Mo segregated to the coincidence interface between Rh(111) and N-terminated wurtzite AlN(000-1), areal solute density 1/0.75 nm⁻², commensurate 4:3 surface cells, θ = 30°, ε(AlN) = -0.1%, -0.1%
functional: r2SCAN meta-GGA
remark: not checked against measurements; an idealized interface, with no sites tried inside the AlN
segregation energy at the most stable site, relative to a substitutional site in bulk Rh (negative = favorable segregation): -0.24 eV

Al₂Sc in #227, substrate-free layer, 1.83 nm thick, parallel to the (100) plane, 19 atomic layers, Al-terminated on both faces, 300 K, current along the less conductive in-plane <110> axis, projected onto atomic spheres
functional: r2SCAN meta-GGA
fraction of the ballistic conductance carried by layer 1 from the top (Al): 3.5 %
fraction of the ballistic conductance carried by layer 2 from the top (Sc): 13.0 %
fraction of the ballistic conductance carried by layer 3 from the top (Al): 1.9 %
fraction of the ballistic conductance carried by layer 4 from the top (Sc): 10.3 %
fraction of the ballistic conductance carried by layer 5 from the top (Al): 2.0 %
fraction of the ballistic conductance carried by layer 6 from the top (Sc): 9.5 %

the aqueous reaction HF + Sn(OH)3(OSnF3) → SnF4 + Sn(OH)4, undissociated molecules at 1 mol/L in pure water, no explicit solvent
functional: DLPNO-CCSD(T)/CBS//B3LYP-D4 plus ωB97M-V/SMD solvation
remark: checked against only a few measurements; the continuum hydrates HF too weakly
free energy of reaction ΔGr (T = 25 °C): -3.3 kJ/mol

one N atom on free-standing monolayer h-BN with a 21.8° tilt boundary of pentagons and heptagons, with B-B bonds, the relaxed defect's two sides differ, and one is called the upper
functional: r²SCAN+rVV10
remark: barely checked against measurements
Eb (most stable site, vs. free atom, positive when bound): 4.52 eV
deepest-site binding energy relative to ½ N₂ (negative if favourable): 0.25 eV
energy of the deepest site relative to adsorption on the pristine sheet: -4.34 eV

non-crystalline Ga-Zn oxide of metal composition Ga:Zn = 1:2, O atom (bonded to 2 Ga and 2 Zn; 3.29 Å from the defect) at an O vacancy holding one H (charge +1; as H on metal; the missing O was bonded to 2 Ga and 1 Zn; nearest metals Zn at 1.9 Å, Ga at 2.0 Å, Ga at 2.4 Å, Zn at 3.2 Å and Ga at 3.3 Å)
functional: r2SCAN meta-GGA
remark: not checked against measurements; a learned potential made the glass; without the cell's charged background, about 0.2 eV higher per unit of positive charge; with the core hole its sign may differ
O 1s binding energy shift in the initial-state approximation, relative to the O mean in the pristine film: 0.77 eV
O 1s binding energy shift without final-state effects, relative to the same atom in the absence of the defect: -0.04 eV

Br adsorbed on clean Pd(111), coverage 11.4 nm⁻², simulation cell with a 0.79 nm² cross-section parallel to the surface
functional: r²SCAN+rVV10
remark: a rebuilt layer, which a real surface needn't reach; from a provisional projection; its electronic state is in doubt; r2SCAN+rVV10's magnetism here may be an artefact
average ICOHP per intact Pd–Pd back bond before the surface is modified, for a lifted surface Pd that goes on to bind 4 added Br: -0.96 eV
avg. ICOHP, intact back bonds to Pd (modified surface, lifted surface Pd bonded to 4 added Br): -0.21 eV

zinc-blende SiGe, H–vacancy defect pair (Hᵢ–V_{Si}), alloy with ordered site occupancy, spin-only moment 2 μ_B at charge state -1, 1 μ_B at charge state -2
functional: HISS
remark: the spin is unsure; this method missed its lab check
charge-state transition level (2−/−) referenced to the VBM: 1.14 eV
charge-state transition level (2−/−) under the CBM: 0.21 eV

bare rutile-phase SnO₂ (110) substrate, O atom (in C5HF6O2; bonded to C, and to Sn of the surface; one of 2 alike) of reacted hexafluoroacetylacetone (enol) (split into C5HF6O2 (on Sn) and H (on O)), 0.78 nm⁻² coverage
functional: PBEsol ΔSCF on r²SCAN+rVV10 geometries
remark: its lab check passed, but had no case like this; other products may be lower
BE(O 1s) relative to E_vac of the surface prior to adsorption (single-line experimental calibration): 538.06 eV
ΔEB(O 1s) relative to the substrate line: 1.23 eV

pristine (0001) facet of hexagonal-phase La₂O₃, F atom (in C4F3; bonded to C; F-C 1.33 Å) of reacted hexafluorobutadiene (split into 3 × F (on La) and C4F3 (on La and O)), 0.83 nm⁻² coverage
functional: PBEsol ΔSCF on r²SCAN+rVV10 geometries
remark: not checked against measurements; other products may be lower; a little less sure, as it converged slowly
ΔEB(F 1s) relative to gas-phase C₄F₆, F bonded to C at 1.31 Å: -2.14 eV

monoclinic ZrO₂, N-for-O substitution (NO), 4e site, 3×Zr + 1×O coordination, d_avg = 2.21 Å, μi = μi(pure element)
functional: HSE06 hybrid DFT
remark: not checked against measurements
charge-state +3 formation energy (EF at the VB maximum): 0.16 eV

anatase TiO₂ (I41/amd) with a 1.56% Sb fraction on the Ti sublattice (4.6×10²⁰ cm⁻³), periodic charge-neutral doping, pristine r2SCAN lattice constants, SOC not included
functional: TASK on r²SCAN geometries
remark: the same calculation in HSE06 missed its lab check
Drude effective mass of the dopant-free host with as many conduction electrons, modelled with rigid bands: 0.811 m₀
bare plasma energy for the same number of electrons in the rigid bands of the undoped host: 0.881 eV

amorphous InGaZnO4 with 6.9 OH per nm², band of the Zr-O stretch of OH bonded to In and Zr (one mode per cell) at the reacting site before the step O-ZrCl3* + H2O → O-ZrCl2(OH)* + HCl (earlier: ZrCl4 binds at O-H and loses Cl as HCl), 1.2 nm² cell
functional: GGA-PBEsol
remark: not checked against measurements; one small patch, and a learned potential made the glass; other bonds also changed, which the equation doesn't show; less sure, as it couples to atoms that were held; rough, from few k-points
IR band intensity per simulation cell (sum over both field directions parallel to the surface): 330 km/mol